DFT results

At the DFT (r2SCAN) level, CuTi2P3 (copper titanium phosphide) (P-4m2) shows a density of states within about 0.4 eV of the Fermi level of 0.456 states/eV per atom and a highest zone-centre vibration of the computed cell of 374.1 cm⁻¹.

Experiment gives CuBiS2 (Pnma) a band gap of 1.65 eV. According to WC, CuBiS2 (I-42d) (remark: doubtful: the result may owe much to the strain of another method's geometry) has a calculated band gap of 0.4 eV.

According to HISS, In2Sr2O2Te3 (C2/m) has an electron effective mass of 0.89 m_e.

At the hybrid DFT (HSE06) level, intermetallic LaYBi2 (R-3m) shows a bulk modulus of 55 GPa.

According to hybrid DFT (HSE06), Sc2SiGe (Amm2) (+3.38% shear strain between [010] and [001]) has a calculated band gap of 0.0 eV.

At the PET-MAD-S 1.6 (machine-learned potential) level, YCu3Al2 (Cmmm) (remark: without LO-TO splitting) shows a highest zone-center phonon of 425 cm-1.

At the DFT (PBEsol) level, Zn2CaSO6 (R-3) (remark: doubtful) shows a hole mass (harmonic mean over directions) of 3.183 m_e.

At the mBEEF level, MgCd3S4 (magnesium cadmium sulfide) (R3m) ((10-10) biaxial strain, ε = -3%) shows an energy relative to the unstrained cell of 13.43 meV/atom and a mean in-plane stress, positive in tension of -2.667 GPa.

According to TASK, NaY2AgSe4 (sodium yttrium silver selenide) (P2/m) (remark: doubtful) has an electron effective mass of 0.60 m_e.

According to hybrid DFT (HSE06), chalcopyrite TlCuTe2 ((001) biaxial strain, ε = -1%) has a volume of 31 Å³/atom.

According to DFT (r2SCAN), W2NbCN2 (Cm) has a resistivity at 300 K of 20 μΩ cm.

At the DFT (r2SCAN) level, Y2Ag2Se3S (Cm) shows a static dielectric constant of 14.